DFT results

Li2NbO6Ta (R-3) | MACE-MPA-0 (machine-learned potential) (remark: without LO-TO splitting) | highest optical phonon frequency at Γ: 883 cm⁻¹
C3HfV4 (P63/mmc), -1% axial strain in the [0001] direction | r2SCAN meta-GGA | N(E) within ~0.4 eV of E_F: 0.671 states/eV per atom | elastic strain energy: 1.365 meV atom⁻¹ | axial stress under uniaxial loading (tensile positive): -3.559 GPa